Computed values

formula; symmetry; case; functional; remark; formation energy [eV]
triclinic Ga6P3Sb2As; P1; neutral V(Sb) defect, vs. pure elements, 48 atoms/cell; MACE-MPA-0 (machine-learned potential); -; 1.65
YZrCl2; -; neutral V(Zr) defect in a sheet, vs. pure elements, 36 atoms/cell; r2SCAN meta-GGA; doubtful: it includes the strain energy of another functional's geometry; 2.75
t-ZrO2; -; neutral V(Zr) defect, Zr-rich case, periodic cell with 24 atoms; DFT-LDA; doubtful: it includes the strain energy of another functional's geometry; 17.49
cubic ordered KI0.75Cl0.25; Pm-3m; neutral K(i) defect, vs. pure elements, 32 atoms/cell; SevenNet-0 (machine-learned potential); -; -1.04
rhombohedral ordered Sn1.5Ge1.5N4; R-3m; neutral V(Sn) defect, vs. pure elements, 28 atoms/cell; revPBE; doubtful: it includes the strain energy of another functional's geometry; 5.31
LaGaO3; Imma; neutral La vacancy, 30-atom cell, from the pure elements; r2SCAN meta-GGA; -; 13.67
orthorhombic Ta2O5; Pbam; neutral H(i) defect, O-rich case, periodic cell with 28 atoms; DFT (PBE); -; 1.12
rhombohedral ordered Sn0.25Si0.75; R-3m; neutral V(Si) defect (next to 3 Si and 1 Sn), Si-rich case, periodic cell with 32 atoms; PET-MAD-S 1.6 (machine-learned potential); doubtful: a label or description may not fit the structure that was computed; 1.10
Si2CGe; R3m; neutral Ge vacancy, 28-atom cell, from the pure elements; DFT-LDA; doubtful; -2.14
FeSi2; P4/mmm; neutral N interstitial, 24-atom cell, from the pure elements; PET-OMat-S (machine-learned potential); -; 1.30
orthorhombic ZrPtGe2; Pmn2_1; neutral Zr(i) defect, vs. pure elements, 32 atoms/cell; PET-OMAD-S (machine-learned potential); -; 0.51
M'-YTaO4; P2/c; neutral O vacancy (4-fold site), 24-atom cell, from the pure elements; MACE-MPA-0+D3(BJ) (machine-learned potential); -; 6.41
tetragonal Cd3SSe2; I-4m2; neutral Cd(i) defect, vs. pure elements, 30 atoms/cell; DFT (PBE); doubtful: it includes the strain energy of another functional's geometry; 2.33
tetragonal ordered BaHf0.5Zr0.5O3; P4/mmm; neutral V(Hf) defect, vs. pure elements, 40 atoms/cell; MACE-MPA-0 (machine-learned potential); -; 16.24
triclinic HfCl4; P-1; neutral V(Hf) defect, Cl-rich case, periodic cell with 30 atoms; PBE+D3(BJ); -; 0.72
tetragonal KCu4S3; P4/mmm; neutral V(K) defect, vs. pure elements, 32 atoms/cell; LAK; doubtful: it includes the strain energy of another functional's geometry; 2.57
2H-MoTe2; P63/mmc; neutral Mo vacancy, 24-atom cell, Mo-rich; rev-vdW-DF2; -; 3.04
orthorhombic In2AlN3; Cmc2_1; neutral In(i) defect, vs. pure elements, 24 atoms/cell; DFT (PBE); doubtful: it includes the strain energy of another functional's geometry; 8.46
monoclinic ordered Mg0.5Zn0.5O; Cm; neutral V(Mg) defect (site 1 of 2), vs. pure elements, 36 atoms/cell; PET-OMat-S (machine-learned potential); -; 7.85
2H-SiC; P6_3mc; neutral V(Si) defect, C-rich case, periodic cell with 48 atoms; DFT (PBEsol); doubtful: it includes the strain energy of another functional's geometry; 7.83
beta-cristobalite SiO2; I-42d; neutral Cu interstitial, under +1% of biaxial strain in the (001) plane, 24-atom cell, O-rich; DFT (PBE); -; 3.85
beta-Si3N4; -; neutral O(i) defect, N-rich case, periodic cell with 28 atoms; DFT-LDA; doubtful: it includes the strain energy of another functional's geometry; 1.19
orthorhombic RbTlTe; Pnma; neutral Tl(Rb) defect, vs. pure elements, 24 atoms/cell; DFT (PBEsol); -; 1.42
cubic SrI2; Fm-3m; neutral V(Sr) defect, Sr-rich case, periodic cell with 24 atoms; PBE+D3(BJ); -; 6.62
orthorhombic CsAg2I3; Cmcm; neutral I(Ag) defect, vs. pure elements, 24 atoms/cell; DFT (PBEsol); -; 0.28
trigonal Al3AsSb2; P3m1; neutral Sb(As) defect (site 2 of 2), vs. pure elements, 48 atoms/cell; WC; doubtful: it includes the strain energy of another functional's geometry; 0.43
trigonal Zn3SSeTe; P3m1; neutral S(i) defect, vs. pure elements, 36 atoms/cell; r2SCAN+rVV10; doubtful: it includes the strain energy of another functional's geometry; 1.15
Ru5Pt; P-6m2; neutral Ru vacancy (site 2 of 3), under +1.5% of biaxial strain in the (0001) plane, 24-atom cell, Ru-rich; r2SCAN+SOC; doubtful: it includes the strain energy of another functional's geometry; 3.23
rhombohedral Sc3BiO6; R3; neutral V(Sc) defect (site 2 of 3), vs. pure elements, 40 atoms/cell; DFT (PBEsol); doubtful; 10.68
Ge2SSe; -; neutral S-on-Ge antisite (next to 1 S and 2 Se) in a sheet, 32-atom cell, from the pure elements; DFT (PBEsol); doubtful; 1.50
orthorhombic ordered Si1.5Ge0.5C; Pmm2; neutral Si(Ge) defect, vs. pure elements, 24 atoms/cell; MACE-MPA-0 (machine-learned potential); -; -0.22
rhombohedral ordered Mg0.5Cd0.5SnO3; R3; neutral Mg(i) defect, vs. pure elements, 40 atoms/cell; r2SCAN+D3(BJ); doubtful: it includes the strain energy of another functional's geometry; 0.30